We ran DFT-r2SCAN on Y at the Sc position in tetragonal ScZr4N4 in I4/m (on 1 of 4 sublattice sites) and found that its substitutional energy is 0.54 eV.
We ran optB88-vdW on Se substituting for S (site 5 of 8) in TaNb2WS8 in R3m (1 in 24) (remark: doubtful: it includes the strain energy of another functional's geometry) and found that its substitutional energy is 0.91 eV.
We ran optPBE-vdW on Ge at the Ga position in trigonal Zr6CuGa2 in P31m (on 1 of 12 sublattice sites) (remark: doubtful: it includes the strain energy of another functional's geometry) and found that its substitutional energy is -0.66 eV.
We ran DFT-r2SCAN on Si at the Ga position (site 2 of 3) in orthorhombic Ga7AlAs8 in Fmm2 (on 1 of 14 sublattice sites) (remark: doubtful) and found that its substitutional energy is 1.61 eV.
When Ge substituting for O in ferroelectric LiTaO3 in R3c (1 in 24) is calculated with r²SCAN+D3(BJ), the substitutional energy is 9.85 eV.
When S substituting for Br in HfCl2Br2 in P2/c (1 in 12) is calculated with DFT-r2SCAN (remark: doubtful: it includes the strain energy of another functional's geometry), the substitutional energy is 2.36 eV.
When Bi at the Y position in scheelite-type yttrium orthovanadate (on 1 of 4 sublattice sites) is calculated with DFT-PBEsol, the substitutional energy is 6.40 eV.
We ran DFT-r2SCAN on Ti at the Sc position (site 2 of 3) in triclinic Sc5Ir3 in P-1 (on 1 of 20 sublattice sites) and found that its substitutional energy is 0.65 eV.